Computed values

| formula | symmetry | case | functional | result |
|---|---|---|---|---|
| Na3As-type Li3P | - | +3% biaxial strain parallel to (0001), zero out-of-plane strain | DFT (PBE) | calculated smallest direct gap 2.140 eV |
| FeNiSbBr | P3m1 | - | DFT (PBEsol) | density of states within about 0.2 eV of the Fermi level 1.288 states/eV per atom; mean Fermi velocity 1.845 10⁵ m/s; spin polarisation near the Fermi level -63.61 %; largest spin moment on one atom 2.120 μB |
| VNbO4 | Cmmm | (001) biaxial strain, ε = +1% | MACE-MPA-0 (machine-learned potential) | volume 11.8 Å³ per atom |
| Hg2Cd4Se5Te | P3m1 | - | r2SCAN meta-GGA | volume 30.2 Å³ per atom |
| ZnV2O6 | C2 | - | r2SCAN meta-GGA | electron effective mass 3.72 electron masses |
| Y2CdS4 thiospinel | - | (001) biaxial strain, ε = +3% | DFT (PBEsol) | hole mass (harmonic mean over directions) 0.529 m_e; energy relative to the unstrained cell 9.807 meV/atom; mean in-plane stress, positive in tension 2.123 GPa |
| Cd2SeTe | P-6m2 | at 1.5 GPa | r2SCAN meta-GGA | density of states within about 0.2 eV of the Fermi level 0.090 states/eV per atom |
| Sr2RuNbO6 | P4/mbm | - | DFT (PBE) | magnetic moment 0.11 μB per atom |
| PtIrSi | F-43m | - | PET-OMat-S (machine-learned potential) | formation energy -0.67 eV per atom |
| GePb3C3Sn | Pm | (100) biaxial strain, ε = +1% | DFT (PBEsol) | volume 21.0 Å³ per atom |
| Hg2TiO4 | I4/mmm | - | DFT (PBE) | calculated band gap 0.00 eV |
| TaNb5P6 | Imm2 | -2.4% biaxial strain in the (010) plane | r2SCAN meta-GGA | density of states within about 0.4 eV of the Fermi level 0.198 states/eV per atom |
| Cu4MgSi | P-6m2 | at 10 GPa | MACE-MPA-0 (machine-learned potential) | volume 12.1 Å³ per atom |
| ZrRu2N3 | I4/mmm | - | DFT-LDA | magnetic moment 0.15 μB per atom |
| V6AsN2 | P312 | cell parameters taken from V6PN2 | DFT-LDA | calculated band gap 0.00 eV |
| Li2GaAlO4 | C2/m | - | r2SCAN meta-GGA | hole mass (harmonic mean over directions) 1.169 m_e |